Simulation summary

- V_O with added S near the a-SiO$_2$/a-InGaZnO$_4$ interface (model 2), 0.5 Å into the amorphous InGaZnO4 from interface 1: TASK (remark: one site in one model; a metastable level in HSE06; the glass itself may hold the carrier; includes a wider rearrangement of the stack; the same calculation in HSE06 missed its lab check) transition level above valence band of amorphous InGaZnO4 (+2/+1) 0.83 eV
- substitutional Mg on an Ga site with added H near the amorphous Al$_2$O$_3$/amorphous InGaZnO$_4$ interface, 2.3 Å into the amorphous InGaZnO4 from interface 1: HISS (remark: one site in one model; includes a wider rearrangement of the stack; the same calculation in HSE06 missed its lab check) transition level above valence band of amorphous InGaZnO4 (+2/0) 1.86 eV